First-principles data

AlF6LiZn (P-42_1m)
functional: DFT (r2SCAN)
ρ: 3.84 g/cm3
decomposition energy (negative if stable): 30 meV/atom
atomisation energy per atom: 4.59 eV per atom

AlGeSe (P-3m1)
functional: r²SCAN+D4
ρ: 3.85 g/cm3
decomposition energy (negative if stable): 22 meV/atom

GeH2Cl2 (200 °C)
functional: B3LYP-D3(BJ) saddle energies with OrbMol vibrations in transition-state theory and a hole-coating simulation
log10 of the saturation exposure for the hole, in Pa·s: 1.83

GeSbZr (P4/nmm)
functional: DFT (PBE)
net spin moment: 0.00 μB per atom

Ge, doped with 10^20.6 cm⁻³ Ga, grown at 900 °C
functional: our DFT code (r²SCAN)
remark: an upper limit
log10 of the compensating charge density in e/cm³: 12

GaLaRu (Pnma)
functional: DFT (r2SCAN)
net spin moment: 0.00 μB per atom

Ca3LiO6Sb (R-3c)
functional: DFT (r2SCAN)
ρ: 4.16 g/cm3
decomposition energy (negative if stable): -18 meV/atom
atomisation energy per atom: 5.15 eV per atom

MgTe, doped with 10^17.65 cm⁻³ Li, grown at 600 °C with anion share 1
functional: VASP (PBEsol with hybrid band edges)
log₁₀ of the hole density in cm⁻³: 11.50
log10 of the compensating charge density in e/cm³: 17.33
dopant chemical potential relative to saturation: -0.377 eV